First-principles data

At the HSE06 level, Al-site Sb (SbAl) in sapphire (aluminum oxide) (-1 charge state, S = 1/2, symmetry close to C3) shows a total net spin on aluminum atoms of 0.04 electrons, a total net spin on oxygen atoms of 0.42 electrons and a total net spin on antimony atoms of 0.54 electrons.
At the PBEsol on HSE06 geometries level, Al-site As (AsAl) in wurtzite aluminum nitride in P6_3mc, no. 186 (spin-1/2 center with charge -1, near-Cs symmetry) (remark: this charge is never the stable one) shows a total net spin on aluminum atoms of 0.17 electrons, a total net spin on arsenic atoms of 0.43 electrons and a total net spin on nitrogen atoms of 0.41 electrons.